DFT results

compound  symmetry  system  functional  remark  energy of substitution [eV]
ordered Ga0.875Al0.125Sb  Amm2, No. 38  Ge_Ga (site 3 of 4), 1 in 14  HSE06  doubtful: it includes the strain energy of another functional's geometry  1.43